First-principles data

Within r²SCAN with semicore states, a Zn atom (bonded to 4 O at 1.87 to 2.08 Å) in amorphous indium gallium zinc oxide with an atomic ratio of In:Ga:Zn = 1:3:6 (pristine structure from quench run 1) (remark: such values missed their lab check; a learned potential made the glass; the sign means little, as η is near 1) is found to have a quadrupole coupling C_Q of ⁶⁷Zn of 25.6 MHz.

A Zn atom (bonded to 5 O; 3.65 Å from the defect) at an O vacancy (charge 0; the missing O was bonded to 2 Ga and 2 Zn; nearest metals Ga at 1.5 Å, Ga at 1.6 Å, Zn at 2.5 Å, Zn at 3.3 Å and Zn at 3.6 Å) in low-density amorphous InGaZnO$_4$ (5.24 g/cm³) was studied in HSE06 on r²SCAN geometries (remark: such values missed their lab check; a learned potential made the glass), where its quadrupole coupling C_Q of ⁶⁷Zn equals 8.5 MHz.

A Zn atom (bonded to 4 O at 1.96 to 2.07 Å) in amorphous In-Zn oxide (In:Zn = 1:1) (defect-free, quenched sample 3) was studied in HSE06 on r²SCAN geometries (remark: such values missed their lab check; a learned potential made the glass), where its quadrupole coupling C_Q of ⁶⁷Zn equals 17.7 MHz.

A Zn atom (bonded to 4 O; to 5 O without the defect; 2.50 Å from the defect) at an O vacancy (charge +2; the missing O was bonded to 2 Ga and 1 Zn; nearest metals Zn at 1.9 Å, Ga at 2.2 Å, Zn at 2.5 Å, Zn at 2.6 Å and Ga at 2.9 Å) in amorphous indium gallium zinc oxide with an atomic ratio of In:Ga:Zn = 1:1:2 was studied in r²SCAN (remark: such values missed their lab check; a learned potential made the glass; includes a lasting rearrangement of the glass), where its quadrupole coupling C_Q of ⁶⁷Zn equals 35.4 MHz and its field-gradient asymmetry η equals 0.35.

Within HSE06 on r²SCAN geometries, a Zn atom (bonded to 4 O; 3.82 Å from the defect) at an O vacancy holding one H (charge +1; as H on metal; the missing O was bonded to 2 Ga and 1 Zn; nearest metals Ga at 1.8 Å, Zn at 1.9 Å, Zn at 2.5 Å, Ga at 3.2 Å and Zn at 3.6 Å) in amorphous gallium zinc oxide with an atomic Ga:Zn ratio of 1:2 (remark: such values missed their lab check; a learned potential made the glass; includes a lasting rearrangement of the glass) is found to have a quadrupole coupling C_Q of ⁶⁷Zn of -12.5 MHz.

A Zn atom (bonded to 4 O at 1.91 to 2.19 Å) in amorphous indium zinc oxide with an atomic In:Zn ratio of 1:3 (pristine structure from quench run 4) was studied in r²SCAN with semicore states (remark: such values missed their lab check; a learned potential made the glass), where its quadrupole coupling C_Q of ⁶⁷Zn equals -28.0 MHz.

A Zn atom (bonded to 4 O; 3.97 Å from the defect) at an O vacancy holding one H (charge +1; as H on metal; the missing O was bonded to 1 Ga and 3 Zn; nearest metals Zn at 1.5 Å, Zn at 2.1 Å, Zn at 2.1 Å, Ga at 2.4 Å and Zn at 3.4 Å) in amorphous gallium zinc oxide with an atomic Ga:Zn ratio of 1:5 was studied in HSE06 on r²SCAN geometries (remark: such values missed their lab check; a learned potential made the glass), where its quadrupole coupling C_Q of ⁶⁷Zn equals 11.5 MHz.

A Zn atom (bonded to 4 O at 1.93 to 2.12 Å) in amorphous indium gallium zinc oxide with an atomic ratio of In:Ga:Zn = 1:1:4 (pristine structure from quench run 2) was studied in HSE06 on r²SCAN geometries (remark: such values missed their lab check; a learned potential made the glass; the sign means little, as η is near 1), where its quadrupole coupling C_Q of ⁶⁷Zn equals -19.9 MHz.

Within r²SCAN, a Zn atom (bonded to 4 O; 2.58 Å from the defect) at interstitial H (charge +1; as a hydroxyl; nearest metals Ga at 2.4 Å, Zn at 2.6 Å, In at 2.7 Å, Ga at 2.8 Å and In at 2.9 Å) in amorphous indium gallium zinc oxide with an atomic ratio of In:Ga:Zn = 2:2:1 (remark: such values missed their lab check; a learned potential made the glass) is found to have a quadrupole coupling C_Q of ⁶⁷Zn of -35.2 MHz and a field-gradient asymmetry η of 0.05.

A Zn atom (bonded to 4 O at 1.90 to 2.04 Å) (the higher in coupling of 2 such) in amorphous indium gallium zinc oxide with an atomic ratio of In:Ga:Zn = 5:1:6 (pristine structure from quench run 4) was studied in r²SCAN with semicore states (remark: such values missed their lab check; a learned potential made the glass), where its quadrupole coupling C_Q of ⁶⁷Zn equals 23.2 MHz.

A Zn atom (bonded to 4 O; 3.95 Å from the defect) at an O vacancy holding one H (charge +1; as H on metal; the missing O was bonded to 3 In; nearest metals In at 2.0 Å, In at 2.3 Å, In at 2.5 Å, Zn at 3.6 Å and In at 3.7 Å) in amorphous indium gallium zinc oxide with an atomic ratio of In:Ga:Zn = 3:1:2 was studied in LAK on r²SCAN geometries (remark: such values missed their lab check; a learned potential made the glass), where its quadrupole coupling C_Q of ⁶⁷Zn equals 21.4 MHz.

Within LAK on r²SCAN geometries, a Zn atom (bonded to 5 O at 1.94 to 2.47 Å) in amorphous indium gallium zinc oxide with an atomic ratio of In:Ga:Zn = 2:1:2 (pristine structure from quench run 1) (remark: such values missed their lab check; a learned potential made the glass) is found to have a quadrupole coupling C_Q of ⁶⁷Zn of 44.6 MHz.

A Zn atom (bonded to 4 O; 2.71 Å from the defect) at an O vacancy (charge +2; the missing O was bonded to 2 In and 2 Zn; nearest metals Zn at 2.2 Å, In at 2.4 Å, In at 2.5 Å, Zn at 2.7 Å and Ga at 3.4 Å) in amorphous indium gallium zinc oxide with an atomic ratio of In:Ga:Zn = 3:1:1 was studied in HSE06 on r²SCAN geometries (remark: such values missed their lab check; a learned potential made the glass), where its quadrupole coupling C_Q of ⁶⁷Zn equals 27.7 MHz.